At the transition-state theory on optB88-vdW//r2SCAN+rVV10 (no better than guessing on published processes) level, the initial uptake of trihydrido(trimethylamine)aluminium with no inhibitor on bare TiN(100) versus amorphous Si3N4 with 4.3 NH2 and 4.3 NH per nm² (precursor at 10 Pa) (remark: r2SCAN+rVV10 missed its lab check on sticking probabilities; first steps on ideal surfaces, not a film's selectivity; one patch of a glass that a learned potential made; the slab has a lower form; this approach missed its lab check on selectivity; uptake on TiN(100) may be too high) shows a log10(rate on TiN(100) / rate on Si3N4) at 150 °C of 0.0 and a log10(rate on TiN(100) / rate on Si3N4) at 250 °C of 0.0.